- zinc-blende GeSi [F-43m], Rh on Ge's site: HSE (remark: not converged with the cell's size) luminescence band width at 300 K for capture of a hole by the defect with charge -1 0.30 eV